According to r²SCAN+rVV10, tetragonal Bi4Ba10O3 (space group I4/mmm, #139) has a 1D u_rms(Ba) at 298 K of 0.124 Å, a 1D u_rms(Bi) at 298 K of 0.112 Å and a 1D u_rms(O) at 298 K of 0.122 Å.